At the DD-PBE0 on HSE06 geometries level, a C_{O}-Zr_{Hf} pair in monoclinic hafnium oxide (charge +3, spin 1/2, on the O site with 3 Hf at a mean 2.08 Å, about C1 symmetry, nucleus: Hf with 6 O at 2.06 to 2.19 Å and 1 C at 2.31 Å, 2.31 Å from the atom with the most spin) shows a site spin magnetisation (Voronoi-cell integration) of 0.090 electrons. At the r2SCAN on HSE06 geometries level, Al on Y's site in cubic Y2O3 [Ia-3] (charge -1, spin 1/2, on the Y site with 6 O at a mean 2.28 Å, about C1 symmetry, nucleus: Y with 6 O at 2.22 to 2.47 Å, with the most spin) shows a site spin magnetisation (Voronoi-cell integration) of 0.204 electrons. At the r2SCAN on HSE06 geometries level, a P_{Si}-H_{i} pair in beta-silicon carbide (3C polytype, charge +1, spin 1/2, about C3v symmetry, nucleus: P with 1 H at 1.72 Å and 3 C at 1.77 Å, part of the defect and with the most spin) (remark: this charge is never the stable one) shows a site spin magnetisation (Voronoi-cell integration) of 0.367 electrons. According to DD-PBE0 on HSE06 geometries, Y on Al's site in wurtzite AlN [P63mc] (charge +1, spin 1/2, about Cs symmetry, nucleus: Y with 5 N at 2.14 to 2.84 Å, part of the defect, 2.21 Å from the atom with the most spin) has a site spin magnetisation (Voronoi-cell integration) of 0.053 electrons.